DFT results

We ran one-shot HSE06 on r2SCAN+rVV10 orbitals and geometries on a polar o-phase (Pca21) ZrO2 (001) film with 6 layers of metal ions and vacuum on both sides (polar axis c, with 1 × (O²⁻ added on the positive face and O²⁻ taken off on the negative face) per 27 Å² cell, faces named by its polarization as cut) (remark: not checked against measurements; the film left that phase as it relaxed, and what it became depends on the search; the k-mesh can miss a band edge) and found that its IP of the P+ surface is 7.82 eV, its ionisation energy at the polarisation's negative face is 8.09 eV, its electron affinity χ of the positively poled surface is 2.65 eV, its electron affinity of the negative polar surface is 2.92 eV and its calculated Eg (counting any surface states) is 5.17 eV. When a (111) slab in vacuum with 5 cation layers cleaved from bulk cubic HfO2 (space group P-43m) (at -3% biaxial strain, bare, held to its symmetry) is calculated with one-shot HSE06 on r2SCAN+rVV10 orbitals and geometries (remark: this method missed its lab check; keeps its phase only while its symmetry is held; the k-mesh can miss a band edge), the bulk-based ionization potential (IP) of the positive polar face is 8.07 eV and the ionisation energy I from bulk Ev at the surface with negative bound charge is 8.65 eV. We ran r2SCAN+rVV10 on a polar o-phase (Pca21) Hf0.5Zr0.5O2 (101) film with 8 layers of metal ions and vacuum on both sides (P ∥ c, alternating Hf/Zr planes, 1 H2O(ads) per face and 1 H⁺ moved (P+ face → P− face) per 37 Å²) (remark: not checked against measurements; sensitive to the arrangement of H; the k-mesh can miss a band edge) and found that its IP of the P+ surface is 6.26 eV, its ionisation energy at the polarisation's negative face is 6.55 eV, its electron affinity χ of the positively poled surface is 1.88 eV, its electron affinity of the negative polar surface is 2.17 eV and its calculated Eg (counting any surface states) is 4.38 eV.